Sr3In2F12 in P4/mbm, No. 127 | r2SCAN shifted to the HSE06 gap | ordinary refractive index at 589 nm 1.53 | real part of the refractive index for E ∥ c at 589 nm 1.54
Rb6SeBr2Cl2 in C2/m, No. 12 | r2SCAN+rVV10 shifted to the HSE06 gap | nb(589 nm) 1.65 | refractive index at 589 nm nearly normal to the bc plane 1.70 | n (λ = 589 nm, E at 4° to c) 1.71
C20H20N2O8 in P-1 | r2SCAN+rVV10 shifted to the HSE06 gap | refractive index at 589 nm for light polarized at 40° to b 1.47 | refractive index for 589 nm light polarised at an angle of 19° to the a-axis 1.78 | n (λ = 589 nm, E at 40° to c) 1.94
HSCl7 in P-1 | r2SCAN+rVV10 shifted to the HSE06 gap | n (λ = 589 nm, E at 53° to c) 1.87 | refractive index for 589 nm light polarised at an angle of 38° to the a-axis 2.08 | refractive index at 589 nm for light polarized at 27° to b 2.39
LiAgPb2F6 in R-3, No. 148 | r2SCAN shifted to the HSE06 gap | ordinary refractive index at 589 nm 1.78 | real part of the refractive index for E ∥ c at 589 nm 1.83
C15H13FN2O3 in P-1, No. 2 | r2SCAN+rVV10 shifted to the HSE06 gap | refractive index at 589 nm for light polarized at 43° to b 1.52 | refractive index for 589 nm light polarised at an angle of 24° to the a-axis 1.96 | n (λ = 589 nm, E at 47° to c) 2.14
Zn2PdO4 in P4122, No. 91 | r2SCAN shifted to the HSE06 gap | ordinary refractive index at 589 nm 2.65 | real part of the refractive index for E ∥ c at 589 nm 2.69
ordered KIn0.5Al0.5Se2 in I-4, No. 82 | r2SCAN+rVV10 shifted to the HSE06 gap | ordinary refractive index at 589 nm 2.38 | real part of the refractive index for E ∥ c at 589 nm 2.23
Y3Ag4AsS8 in R-3m, No. 166 | r2SCAN shifted to the HSE06 gap | ordinary refractive index at 589 nm 3.76 | real part of the refractive index for E ∥ c at 589 nm 3.30
C11H9Cl2NO2 in P-1 | r2SCAN+rVV10 shifted to the HSE06 gap | refractive index at 589 nm for light polarized at 29° to b 1.53 | n (λ = 589 nm, E at 37° to c) 1.87 | refractive index for 589 nm light polarised at an angle of 41° to the a-axis 2.15
TlAg2GaS4 in I-4 | r2SCAN shifted to the HSE06 gap | ordinary refractive index at 589 nm 3.13 | real part of the refractive index for E ∥ c at 589 nm 3.03
Sr2CmSbO6 in P21/c | r2SCAN shifted to the HSE06 gap | RI at 589 nm (close to the ab-plane normal) 1.94 | nb(589 nm) 1.95 | refractive index for 589 nm light polarised at an angle of 9° to the a-axis 1.96